| Compound | Symmetry | Case | Theory | Theoretical band gap E_g [eV] |
|---|---|---|---|---|
| PRhSe (001) | P2₁3 | 11.6 Å film | HSE12 | 0.92 |
| PdPt | P-6m2 | - | HLE17 | 0.00 |